Calculated properties

* Ga2Se2Te [R-3m]: r2SCAN+D3(BJ) lattice parameter a 3.774 angstrom, lattice constant c 28.58 angstrom, ρ_calc 6.006 g/cm^3, average nearest-neighbor distance 2.586 angstrom
* orthorhombic manganese arsenide [Pnma, no. 62]: GGA-PBEsol lattice parameter a 5.405 angstrom, lattice constant b 3.365 angstrom, lattice constant c 5.962 angstrom, ρ_calc 7.954 g/cm^3, average nearest-neighbor distance 2.331 angstrom [observed: MnAs (P63/mmc): density 6.18 g/cm³]
* orthorhombic TaNb2VO8 [Cmm2, no. 35]: r²SCAN lattice parameter a 6.700 angstrom, lattice constant b 6.763 angstrom, lattice constant c 6.128 angstrom, ρ_calc 6.528 g/cm^3, average nearest-neighbor distance 1.997 angstrom
* CdZn2O3 [Imm2]: GGA-PBE lattice parameter a 3.366 angstrom, lattice constant b 10.20 angstrom, lattice constant c 4.815 angstrom, ρ_calc 5.852 g/cm^3, average nearest-neighbor distance 2.036 angstrom, shortest center-to-vertex distance in the Zn coordination polyhedron 1.994 angstrom
* Ge4SSeTe2 [Pm], -0.5% biaxial strain in the (010) plane: GGA-PBEsol lattice parameter a 4.130 angstrom, lattice constant b 4.013 angstrom, lattice constant c 11.40 angstrom, ρ_calc 5.777 g/cm^3, average nearest-neighbor distance 2.659 angstrom, shortest center-to-vertex distance in the Se coordination polyhedron 2.638 angstrom
* alpha-quartz SiO2 [P3221], +2.4% biaxial strain in the (0001) plane: GGA-PBEsol lattice parameter a 5.077 angstrom, lattice constant c 5.435 angstrom, ρ_calc 2.466 g/cm^3, average nearest-neighbor distance 1.622 angstrom, shortest center-to-vertex distance in the Si coordination polyhedron 1.622 angstrom, longest Si–X distance (X = first-shell neighbor) 1.624 angstrom [observed: unstrained SiO2 (quartz, P3121): a = 4.913, c = 5.405 Å (298 K); unstrained SiO2 (β-quartz (low-temperature form, trigonal), P3121): density 2.65 g/cm³ (293 K)]
* hexagonal AlBN2 [P-6m2, no. 187], external pressure of 1 GPa: PBE+D3(BJ) lattice parameter a 2.864 angstrom, lattice constant c 6.598 angstrom, ρ_calc 2.331 g/cm^3, average nearest-neighbor distance 1.654 angstrom, shortest center-to-vertex distance in the Al coordination polyhedron 1.654 angstrom, longest Al–X distance (X = first-shell neighbor) 1.654 angstrom
* GaAl4As3Sb2 [R3m]: GGA-PBEsol lattice parameter a 4.154 angstrom, lattice constant c 50.97 angstrom, ρ_calc 4.225 g/cm^3, average nearest-neighbor distance 2.510 angstrom